First-principles data

crystal & system & functional & remark & result \\
\hline
a-InGaZnO (In:Ga:Zn = 1:1:4) & O atom (bonded to 1 Ga and 2 Zn at 1.79 to 1.96 Å), defect-free, quenched sample 4 & HSE06 on r2SCAN geometries & such values missed their lab check; a learned potential made the glass & ¹⁷O QCC (C_Q) 4.55 MHz \\
the gas-phase reaction GaCl2(O2CH) → GaHCl2 + CO2 & - & PBE0-D3(BJ) & not checked against measurements & ΔH(298 K) of reaction 73.3 kJ mol⁻¹; reaction entropy at 298 K and 1 bar 153 J/(mol K) \\
gaseous GaCl2(NSi2H6) & name: dichloro(disilylamido)gallium & binary-encounter-Bethe (BEB) theory on Hartree-Fock orbitals with an ωB97M-V threshold & not checked against measurements & total electron-impact ionization cross section at the peak 17.8 Å²; peak position of the electron-impact ionization cross section 70 eV \\
substitutional In atom in the top layer of Rh(111) & - & RPBE on rescaled rev-vdW-DF2 geometries & the same calculation in rev-vdW-DF2 missed its lab check on pure metals & energy change on replacing one rhodium atom with indium drawn from gaseous InH3 less 3/2 H2, the removed atom going to solid rhodium -3.15 eV; energy of segregation from the corresponding site 4.3 Å deep to this site (negative if favorable) -1.39 eV \\
the reaction C2H5* → CH3CH* + H* on Si/Ti-terminated Ti5Si3(0001) & - & RPBE//rev-vdW-DF2 & not checked against measurements; its magnetic state may differ from rev-vdW-DF2's; the program warned about an electronic state & energy change of the surface reaction, each species adsorbed on its own -0.59 eV \\
removal of a neutral CO fragment from Mo(CO)3(PF3)⁺ in vacuum to leave Mo(CO)2(PF3)⁺ & - & ωB97M-V//ωB97X-D3(BJ) & not checked against measurements; far from the other functionals & dissociation energy at 0 K 1.43 eV \\
wurtzite-phase AlN(0001) layer between two aluminum (001) contacts held at the same potential & 8 cation planes thick, fcc Al strained to fit the film, abrupt single-domain model & r2SCAN+rVV10 & the same calculation in HSE06 missed its lab check; an electrode reconstructed & electron Schottky barrier height with polarization pointing away from the interface 2.27 eV; Φ_n (P pointing toward the interface) 2.31 eV; hole SBH at the interface on the tail side of the polarization vector 2.66 eV; depth of the valence-band maximum below the electrode Fermi level (P toward the interface) 2.62 eV \\
pristine m-HfO2(001) & ordered monolayer of the alcohol C18H38O (R-OH → RO* + H*, R = octadecyl, H* on a surface anion), 2.53 molecules per nm², 2 per cell & r2SCAN+rVV10 on rev-vdW-DF2 geometries & not checked against measurements & energy change per molecule on reaction of the gas with the uncoated surface (negative if energy is released) -3.89 eV \\
(110)-oriented silicon with hydrogen surface termination outside the reaction site & loss peak (mostly the Si-H stretch of SiH bonded to three Si) in the infrared difference spectrum (after less before, reacting groups only, field normal to the surface, 20 cm-1 line width) of the step SiH2Cl* → SiH* + HCl(g) (at two bonded surface atoms (Ge-SiH2Cl and Ge-H)), 1.3 nm² cell & r2SCAN+rVV10 & the product may have lower forms & band position (harmonic approximation) 2130 cm^-1 \\
CH3O/Co(0001) & - & optB88-vdW//rev-vdW-DF2 & the same calculation in rev-vdW-DF2 missed its lab check & formation energy (gas-phase references: CH4, H2O, H2) 0.26 eV \\
initially bare β-Si3N4(10-10), after replacing 2 N by 3 O at 0.8 places per nm² & reaction 2 N(surface) + 3 H2O(g) → 3 O(surface) + 2 NH3(g), 1.32 nm² cell & HSE06//r2SCAN+rVV10 & not checked against measurements; a rebuilt layer, which a real surface needn't reach & mean ΔE_rxn from zero up to this coverage -6.98 eV \\
clean Al(111) surface & surface Al atom (bonded to 2 Al, and to C, N and Si of the adsorbate; 2.1 Å above the adsorbate-free surface's top heavy atom) beside the adsorbed product of the step SiMe3* → SiMe2* + Me* (earlier: SiMe3(NMe2) dissociates at its bond to NMe2), coverage 0.91 per nm² & PBEsol ΔSCF on r2SCAN+rVV10 geometries & its lab check passed, but had no case like this; the product may have lower forms & binding energy E_b of the aluminum 2p3/2 level with respect to the Fermi energy after calibration to one experimental line 72.59 eV; Al 2p3/2 chemical shift referenced to the substrate's own Al 2p3/2 line -0.06 eV \\
bare α-Al2O3(0001) & surface Al atom (bonded to 3 O, and to C of the adsorbate; 0.3 Å above the adsorbate-free surface's top heavy atom) beside intact adsorbed benzene, coverage 0.73 per nm² & r2SCAN ΔSCF on r2SCAN+rVV10 geometries & its calibration, in a metal, may not carry over & Al 2p3/2 BE (vs. E_vac of the adsorbate-free surface, one-point calibration to experiment) 78.55 eV \\
polar o-Hf0.5Zr0.5O2 with 6.25% of the cations replaced by Er and 1.56% of the O sites left vacant as compensation & (111) film at 0% biaxial strain, one quasi-random Hf15Zr15Er2O63 cell, single domain, axis 1 the long one and 3 along the polarization as counted from fluorite & r2SCAN+rVV10 & not checked against measurements & elastic stiffness C11 377 GPa; elastic stiffness C22 388 GPa; elastic stiffness C33 383 GPa; elastic stiffness C23 128 GPa; elastic stiffness C13 117 GPa; elastic stiffness C12 151 GPa \\
reaction step from Al(CH3)2* and MoCl5* to Al(CH3)2Cl* and MoCl4* on the Mo(110) facet & - & RPBE//rev-vdW-DF2 & this method puts whole depositions too far uphill & energy change of the surface reaction, each species adsorbed on its own -0.82 eV \\
amorphous SiO2 with 4.1 OH per nm² & C atom (in a molecule with no bond to the surface; bonded to O and Ru; C-O 1.14 Å, C-Ru 1.93 Å; one of 2 alike) of intact adsorbed tricarbonyl(1,3-cyclohexadiene)ruthenium, coverage 0.69 per nm² & PBEsol ΔSCF on r2SCAN+rVV10 geometries & not checked against measurements; one small patch, and a learned potential made the glass; the surface is metastable, as it has a lower form & core-level C 1s binding-energy shift (relative to C bonded to O and Ru in gaseous Ru(chd)(CO)3) -0.32 eV \\